DFT results

With r2SCAN, we obtain for Na5Mg6Zn4Al5S20 [Cm] a misfit strain for the best simple lattice match to InP(001) of 9.9 %.